First-principles data

Compound; Space group; Method; Result
Ni3PtSi4; Pm; r2SCAN; ρλ along the worst axis 20.8 ×10⁻¹⁶ Ω m²
SrGaSi; Pmmm; r2SCAN; ρλ along the worst axis 37.8 ×10⁻¹⁶ Ω m²
LaCo2; P6/mmm; r2SCAN; ρλ along the worst axis 106 ×10⁻¹⁶ Ω m²
CaHfRh4Si4; P4/mmm; r2SCAN; ρλ along the worst axis 39.7 ×10⁻¹⁶ Ω m²
Cu4Pd5Mg; P4/mmm, No. 123; r2SCAN; ρλ along the worst axis 16.3 ×10⁻¹⁶ Ω m²
Sc2RuIrGa4; Amm2; r2SCAN; ρλ along the worst axis 16.1 ×10⁻¹⁶ Ω m²
ZrSc2P3; Pnma, No. 62; r2SCAN; ρλ along the worst axis 24.9 ×10⁻¹⁶ Ω m²
Sn7Ni2Ba3; Cmmm, No. 65; r2SCAN; ρλ along the worst axis 41.4 ×10⁻¹⁶ Ω m²
Y2Au2In3; C2/m; r2SCAN; ρλ along the worst axis 27.4 ×10⁻¹⁶ Ω m²
PuLa2Ba3Te6; C2/m, No. 12; r2SCAN+rVV10; "ρλ along the worst axis 35.1 ×10⁻¹⁶ Ω m²; degree of transport spin polarisation -10 %"
Mg4AuSn2; Cmmm; r2SCAN; ρλ along the worst axis 17.0 ×10⁻¹⁶ Ω m²
CoZr5Sb3; P63/mcm, No. 193; r2SCAN; ρλ along the worst axis 38.3 ×10⁻¹⁶ Ω m²